First-principles data

With LAK, we obtain for Cu2AuSn in Fm-3m (remark: doubtful: it includes the strain energy of another functional's geometry) a formation energy of 0.14 eV/atom.
Calculations on LiPtF6 in R-3 with DFT (PBE) yield a mean atomic volume of 13.2 Å³/atom.
With DFT (PBEsol), we obtain for LiMgSb in P4/nmm a calculated band gap E_g of 0.00 eV.
With DFT (PBE), we obtain for Tm3Co3Hg8Ga in P4/mmm a formation energy of -0.06 eV/atom.
Calculations on B2Al3As3Sb2 in R3m with MACE-MPA-0 (machine-learned potential) (remark: without LO-TO splitting) yield a top zone-centre optical mode of 495 cm^-1.
Calculations on BaSrZr2O6 in P4/mmm ((001) biaxial strain, ε = +2.4%) with PET-OMat-S+D3(BJ) (machine-learned potential) yield an energy relative to the unstrained structure of 17.04 meV per atom and a direction-averaged in-plane stress σ_ip (positive for tension) of 7.398 GPa.
Calculations on InLu3O6 in Pm with SevenNet-0 (machine-learned potential) yield a frequency of the lowest Γ-point optical mode (negative values denote imaginary frequencies) of 68.77 cm^-1.
With DFT-LDA, we obtain for SnGe6Pb in P3m1 (remark: doubtful: it includes the strain energy of another functional's geometry) a formation energy of 0.15 eV/atom.